Computed values

trigonal ordered CdSe0.5Te0.5 [P3m1] ((0001) in-plane biaxial strain of -1.5%) was studied in bond-order (force field), where its mean atomic volume equals 30 Å^3/atom. monoclinic ordered Y3Sc0.5Ga0.5N4 [C2/m] (ε_[001] = +1%, uniaxial) was studied in DFT-PBE, where its direction-averaged hole mass mh (harmonic mean) equals 0.414 mₑ, its total energy per atom referenced to zero strain equals 0.939 meV atom⁻¹ and its uniaxial stress (tension positive) equals 2.279 GPa.